compound & space group & system & method & result \\
\hline
Zn₃Ga₂Ge₃N₈ & Cmm2, #35 & Bi-for-Ge substitution (site 2 of 2), on 1 of 6 sublattice sites & PBEsol & substitution energy 3.8 eV \\
Ba₃Mg₂Al₇ & C2/m, #12 & - & SG4 & density of states within about 0.4 eV of the Fermi level 0.456 states/eV per atom \\